r2SCAN gives an O atom (bonded to 1 In and 2 Zn; 2.54 Å from the defect) at interstitial H (charge -1; as H on metal; nearest metals In at 1.8 Å, Zn at 1.8 Å, Zn at 2.8 Å, Zn at 2.9 Å and Zn at 3.0 Å) in amorphous In-Zn-O with In:Zn = 1:5 (remark: such values missed their lab check; a learned potential made the glass; usually not the lowest form at this charge) a quadrupole coupling C_Q of ¹⁷O of 3.01 MHz and a field-gradient asymmetry η of 0.63.
r2SCAN with semicore states gives an O atom (bonded to 3 In and 1 Zn at 2.12 to 2.25 Å) in amorphous multicomponent oxide with In, Ga and Zn cations in a mole ratio of 2:1:3 (quenched structure 6, no defects) (remark: such values missed their lab check; a learned potential made the glass) a quadrupole coupling C_Q of ¹⁷O of -2.30 MHz.
HSE06 on r2SCAN geometries predicts that an O atom (bonded to 2 In and 1 Ga; 3.36 Å from the defect) at an O vacancy (charge 0; the missing O was bonded to 2 In and 2 Ga; nearest metals Ga at 1.6 Å, In at 2.0 Å, In at 2.2 Å, Ga at 2.2 Å and Zn at 3.5 Å) in amorphous multicomponent oxide with In, Ga and Zn cations in a mole ratio of 2:3:1 (remark: such values missed their lab check; a learned potential made the glass) has a quadrupole coupling C_Q of ¹⁷O of 4.96 MHz.
r2SCAN predicts that an O atom (bonded to 3 In and 1 Ga; 2.35 Å from the defect) at an O vacancy (charge +2; the missing O was bonded to 2 In and 2 Ga; nearest metals In at 2.1 Å, Ga at 2.2 Å, In at 2.2 Å, Ga at 2.5 Å and Ga at 3.7 Å) in amorphous In-Ga-O with In:Ga = 2:1 (remark: such values missed their lab check; a learned potential made the glass) has a quadrupole coupling C_Q of ¹⁷O of 3.88 MHz and a field-gradient asymmetry η of 0.54.
LAK on r2SCAN geometries predicts that an O atom (bonded to 2 Ga and 2 Zn; to 3 Ga and 1 Zn without the defect; 1.51 Å from the defect) at an O vacancy holding one H (charge +1; as H on metal; the missing O was bonded to 1 Ga and 3 Zn; nearest metals Zn at 2.0 Å, Zn at 2.0 Å, Ga at 2.1 Å, Zn at 2.1 Å and Ga at 3.2 Å) in amorphous Ga-Zn-O with Ga:Zn = 1:1 (remark: such values missed their lab check; a learned potential made the glass) has a quadrupole coupling C_Q of ¹⁷O of -3.73 MHz.
r2SCAN predicts that an O atom (bonded to 2 Ga and 1 Zn; 2.05 Å from the defect) at interstitial H (charge +1; as a hydroxyl; nearest metals Zn at 2.6 Å, In at 2.6 Å, In at 2.7 Å, Zn at 2.9 Å and Ga at 3.2 Å) in amorphous InGaZnO4 (cooled at 270 K/ps) (remark: such values missed their lab check; a learned potential made the glass; includes a lasting rearrangement of the glass; the sign means little, as η is near 1) has a quadrupole coupling C_Q of ¹⁷O of 4.22 MHz and a field-gradient asymmetry η of 0.91.
HSE06 on r2SCAN geometries gives an O atom (bonded to 1 In and 2 Ga; 3.87 Å from the defect) at interstitial H (charge -1; as a hydroxyl; nearest metals Ga at 2.3 Å, Ga at 2.4 Å, Ga at 2.6 Å, Ga at 3.0 Å and In at 3.3 Å) in amorphous In-Ga-O with In:Ga = 1:2 (remark: such values missed their lab check; a learned potential made the glass; metals trap two of the electrons, and in HSE06 such forms are almost never as stable as charge +1) a quadrupole coupling C_Q of ¹⁷O of 4.67 MHz.
HSE06 on r2SCAN geometries gives an O atom (bonded to 2 In, 1 Ga and 1 Zn; 3.57 Å from the defect) at an O vacancy holding one H (charge +1; as H on metal; the missing O was bonded to 1 In, 2 Ga and 1 Zn; nearest metals Ga at 1.9 Å, In at 2.4 Å, Zn at 2.5 Å, Ga at 2.6 Å and Ga at 3.5 Å) in amorphous multicomponent oxide with In, Ga and Zn cations in a mole ratio of 3:2:1 (remark: such values missed their lab check; a learned potential made the glass; the sign means little, as η is near 1) a quadrupole coupling C_Q of ¹⁷O of 2.34 MHz.
LAK on r2SCAN geometries predicts that an O atom (bonded to 1 In and 2 Ga at 1.82 to 2.14 Å) (the higher in coupling of 2 such) in amorphous In-Ga-O with In:Ga = 1:5 (quenched structure 6, no defects) (remark: such values missed their lab check; a learned potential made the glass) has a quadrupole coupling C_Q of ¹⁷O of 5.90 MHz.
LAK on r2SCAN geometries gives an O atom (bonded to 2 In and 2 Zn; 3.59 Å from the defect) at interstitial H (charge +1; as a hydroxyl; nearest metals Zn at 2.4 Å, In at 2.6 Å, In at 2.8 Å, In at 2.8 Å and In at 3.4 Å) in amorphous In-Zn oxide (In:Zn = 2:1) (remark: such values missed their lab check; a learned potential made the glass; includes a lasting rearrangement of the glass) a quadrupole coupling C_Q of ¹⁷O of -2.34 MHz.
LAK on r2SCAN geometries predicts that an O atom (bonded to 3 In; 2.53 Å from the defect) at an O vacancy (charge +2; the missing O was bonded to 4 In; nearest metals In at 2.5 Å, In at 2.5 Å, In at 2.5 Å, In at 2.7 Å and In at 3.5 Å) in glassy In2O3 (remark: such values missed their lab check; a learned potential made the glass) has a quadrupole coupling C_Q of ¹⁷O of 4.57 MHz.
LAK on r2SCAN geometries gives an O atom (bonded to 2 In and 1 Zn at 1.89 to 2.12 Å) in amorphous multicomponent oxide with In, Ga and Zn cations in a mole ratio of 5:1:3 (quenched structure 5, no defects) (remark: such values missed their lab check; a learned potential made the glass) a quadrupole coupling C_Q of ¹⁷O of 3.93 MHz.
r2SCAN gives an O atom (bonded to 2 Ga and 2 Zn; 2.60 Å from the defect) at interstitial H (charge -1; as H on metal; nearest metals Ga at 1.6 Å, Zn at 1.8 Å, Ga at 2.8 Å, Ga at 2.9 Å and Ga at 3.0 Å) in amorphous multicomponent oxide with In, Ga and Zn cations in a mole ratio of 1:4:1 (remark: such values missed their lab check; a learned potential made the glass; usually not the lowest form at this charge) a quadrupole coupling C_Q of ¹⁷O of 3.92 MHz and a field-gradient asymmetry η of 0.27.
HSE06 on r2SCAN geometries predicts that an O atom (bonded to 4 In; 2.36 Å from the defect) at an O vacancy with one H 2.9 Å away (charge -1; as H on metal; the missing O was bonded to 2 In, 1 Ga and 1 Zn; the metals nearest to the vacant site are In at 1.4 Å, Ga at 1.7 Å, In at 2.5 Å, Zn at 2.5 Å and In at 3.6 Å) in amorphous multicomponent oxide with In, Ga and Zn cations in a mole ratio of 3:1:1 (remark: such values missed their lab check; a learned potential made the glass; metals trap two of the electrons, and in HSE06 such forms are almost never as stable as charge +1) has a quadrupole coupling C_Q of ¹⁷O of 2.35 MHz.
r2SCAN with semicore states gives an O atom (bonded to 4 In at 2.13 to 2.31 Å) in amorphous In-Ga-Zn oxide (In:Ga:Zn = 4:1:1) (defect-free, quenched sample 6) (remark: such values missed their lab check; a learned potential made the glass) a quadrupole coupling C_Q of ¹⁷O of 2.25 MHz.
LAK on r2SCAN geometries gives an O atom (bonded to 1 In, 1 Ga and 1 Zn; 3.74 Å from the defect) at an O vacancy (charge 0; the missing O was bonded to 1 In and 2 Ga; nearest metals Ga at 1.5 Å, Ga at 1.8 Å, In at 2.9 Å, In at 2.9 Å and Zn at 3.2 Å) in amorphous multicomponent oxide with In, Ga and Zn cations in a mole ratio of 1:2:1 (remark: such values missed their lab check; a learned potential made the glass) a quadrupole coupling C_Q of ¹⁷O of 4.46 MHz.
r2SCAN predicts that an O atom (of a hydroxyl; neighbours In at 2.08 Å (which has 6 O), In at 2.13 Å (6 O), Zn at 2.15 Å (5 O); H at 1.005 Å; 1.01 Å from the defect) at interstitial H (charge +1; as a hydroxyl; nearest metals In at 2.5 Å, Ga at 2.5 Å, In at 2.6 Å, In at 2.7 Å and Zn at 2.8 Å) in amorphous In-Ga-Zn oxide (In:Ga:Zn = 3:1:2) (remark: such values missed their lab check; a learned potential made the glass) has a quadrupole coupling C_Q of ¹⁷O of -4.28 MHz and a field-gradient asymmetry η of 0.60.
LAK on r2SCAN geometries predicts that an O atom (bonded to 1 Ga and 3 Zn; 2.95 Å from the defect) at interstitial H (charge -1; as H on metal; nearest metals Zn at 1.7 Å, Zn at 2.0 Å, Zn at 2.4 Å, Zn at 2.5 Å and Zn at 2.9 Å) in amorphous Ga-Zn oxide (Ga:Zn = 1:5) (remark: such values missed their lab check; a learned potential made the glass; usually not the lowest form at this charge) has a quadrupole coupling C_Q of ¹⁷O of -2.73 MHz.
LAK on r2SCAN geometries gives an O atom (bonded to 3 Ga; 2.37 Å from the defect) at interstitial H (charge -1; as a hydroxyl; nearest metals Ga at 2.3 Å, Ga at 2.4 Å, Ga at 2.4 Å, Zn at 2.7 Å and Ga at 3.1 Å) in amorphous Ga-Zn-O with Ga:Zn = 5:1 (remark: such values missed their lab check; a learned potential made the glass; metals trap two of the electrons; includes a lasting rearrangement of the glass) a quadrupole coupling C_Q of ¹⁷O of 5.19 MHz.
r2SCAN predicts that an O atom (bonded to 1 In and 2 Ga; 3.51 Å from the defect) at an O vacancy (charge +2; the missing O was bonded to 2 In and 2 Ga; nearest metals Ga at 2.0 Å, Ga at 2.1 Å, In at 2.4 Å, In at 2.5 Å and Ga at 3.2 Å) in amorphous In-Ga-O with In:Ga = 1:1 (remark: such values missed their lab check; a learned potential made the glass) has a quadrupole coupling C_Q of ¹⁷O of 4.15 MHz and a field-gradient asymmetry η of 0.68.
HSE06 on r2SCAN geometries gives an O atom (bonded to 3 In; 3.29 Å from the defect) at an O vacancy (charge 0; the missing O was bonded to 4 In; nearest metals In at 1.7 Å, In at 2.0 Å, In at 2.5 Å, In at 2.9 Å and Zn at 3.7 Å) in amorphous multicomponent oxide with In, Ga and Zn cations in a mole ratio of 10:1:1 (remark: such values missed their lab check; a learned potential made the glass; the sign means little, as η is near 1) a quadrupole coupling C_Q of ¹⁷O of 2.92 MHz.
HSE06 on r2SCAN geometries gives an O atom (bonded to 2 In and 2 Zn; 3.22 Å from the defect) at interstitial H (charge +1; as a hydroxyl; nearest metals Zn at 2.4 Å, Zn at 2.4 Å, Zn at 2.5 Å, Ga at 2.6 Å and Zn at 2.6 Å) in amorphous multicomponent oxide with In, Ga and Zn cations in a mole ratio of 1:3:6 (remark: such values missed their lab check; a learned potential made the glass) a quadrupole coupling C_Q of ¹⁷O of -3.23 MHz.
HSE06 on r2SCAN geometries gives an O atom (bonded to 2 In and 1 Ga; 3.99 Å from the defect) at an O vacancy (charge +2; the missing O was bonded to 3 In and 1 Ga; nearest metals In at 2.2 Å, Ga at 2.2 Å, In at 2.3 Å, In at 2.5 Å and In at 3.3 Å) in amorphous In-Ga-O with In:Ga = 3:1 (remark: such values missed their lab check; a learned potential made the glass; the structure isn't a minimum in HSE06) a quadrupole coupling C_Q of ¹⁷O of 3.92 MHz.
r2SCAN predicts that an O atom (bonded to 3 In; 3.24 Å from the defect) at an O vacancy holding one H (charge +1; as H on metal; the missing O was bonded to 2 In and 2 Zn; nearest metals Zn at 1.9 Å, In at 2.3 Å, Zn at 2.6 Å, In at 2.7 Å and Zn at 3.1 Å) in amorphous In-Zn-O with In:Zn = 1:2 (remark: such values missed their lab check; a learned potential made the glass) has a quadrupole coupling C_Q of ¹⁷O of 4.28 MHz and a field-gradient asymmetry η of 0.70.
r2SCAN with semicore states gives an O atom (bonded to 2 In and 2 Zn at 1.96 to 2.22 Å) in amorphous In-Zn oxide (In:Zn = 1:1) (defect-free, quenched sample 5) (remark: such values missed their lab check; a learned potential made the glass) a quadrupole coupling C_Q of ¹⁷O of 3.77 MHz.
r2SCAN predicts that an O atom (bonded to 3 In and 1 Zn; 3.51 Å from the defect) at interstitial H (charge +1; as a hydroxyl; nearest metals Ga at 2.5 Å, In at 2.6 Å, In at 2.7 Å, Ga at 2.9 Å and Zn at 3.0 Å) in amorphous multicomponent oxide with In, Ga and Zn cations in a mole ratio of 1:1:2 (remark: such values missed their lab check; a learned potential made the glass) has a quadrupole coupling C_Q of ¹⁷O of -2.43 MHz and a field-gradient asymmetry η of 0.74.
r2SCAN with semicore states gives an O atom (bonded to 2 In, 1 Ga and 1 Zn at 1.86 to 2.20 Å) in amorphous multicomponent oxide with In, Ga and Zn cations in a mole ratio of 2:1:2 (quenched structure 5, no defects) (remark: such values missed their lab check; a learned potential made the glass) a quadrupole coupling C_Q of ¹⁷O of -1.59 MHz.
LAK on r2SCAN geometries gives an O atom (bonded to 3 In; 2.65 Å from the defect) at an O vacancy holding one H (charge +1; as H on metal; the missing O was bonded to 3 In; nearest metals In at 1.9 Å, In at 2.0 Å, In at 2.1 Å, Zn at 3.5 Å and In at 3.5 Å) in amorphous In-Zn-O with In:Zn = 5:1 (remark: such values missed their lab check; a learned potential made the glass) a quadrupole coupling C_Q of ¹⁷O of 5.62 MHz.
r2SCAN predicts that an O atom (bonded to 2 Ga and 1 Zn; 1.87 Å from the defect) at interstitial H (charge -1; as a hydroxyl; nearest metals Ga at 2.4 Å, Zn at 2.5 Å, Zn at 2.6 Å, Zn at 2.6 Å and Ga at 2.7 Å) in amorphous Ga-Zn-O with Ga:Zn = 2:1 (remark: such values missed their lab check; a learned potential made the glass; metals trap two of the electrons; includes a lasting rearrangement of the glass) has a quadrupole coupling C_Q of ¹⁷O of 5.14 MHz and a field-gradient asymmetry η of 0.20.
HSE06 on r2SCAN geometries predicts that an O atom (bonded to 1 In, 1 Ga and 2 Zn; 3.04 Å from the defect) at an O vacancy (charge 0; the missing O was bonded to 2 Ga and 1 Zn; nearest metals Ga at 1.5 Å, Ga at 1.5 Å, Zn at 2.0 Å, Ga at 2.9 Å and Zn at 3.5 Å) in amorphous multicomponent oxide with In, Ga and Zn cations in a mole ratio of 1:3:2 (remark: such values missed their lab check; a learned potential made the glass) has a quadrupole coupling C_Q of ¹⁷O of -2.86 MHz.
r2SCAN gives an O atom (bonded to 1 In and 3 Zn; 3.02 Å from the defect) at two interstitial H from a split H2 (charge 0; as one H on metal and a hydroxyl; the metals nearest to either H are Zn at 1.7 Å, Zn at 1.8 Å, In at 2.7 Å, Zn at 2.7 Å and Zn at 2.7 Å) in amorphous multicomponent oxide with In, Ga and Zn cations in a mole ratio of 5:1:6 (remark: such values missed their lab check; a learned potential made the glass) a quadrupole coupling C_Q of ¹⁷O of 1.37 MHz and a field-gradient asymmetry η of 0.61.
LAK on r2SCAN geometries gives an O atom (bonded to 3 Ga; 3.25 Å from the defect) at an O vacancy with one H 2.3 Å away (charge -1; as H on metal; the missing O was bonded to 3 Ga; the metals nearest to the vacant site are Ga at 1.0 Å, Ga at 1.7 Å, Ga at 3.0 Å, Ga at 3.5 Å and Ga at 3.6 Å) in glassy Ga2O3 (remark: such values missed their lab check; a learned potential made the glass; metals trap two of the electrons; includes a lasting rearrangement of the glass) a quadrupole coupling C_Q of ¹⁷O of 4.81 MHz.